Calculated properties

## intermetallic CaRh<sub>2</sub>Ga (P6<sub>3</sub>/mmc, no. 194)
r2SCAN results
worst-axis ρ<sub>0λ</sub>: 26.9 ×10⁻¹⁶ Ω m²